* VTa3CN3 (P3m1): SevenNet-l3i5 (machine-learned potential) bulk modulus 327 GPa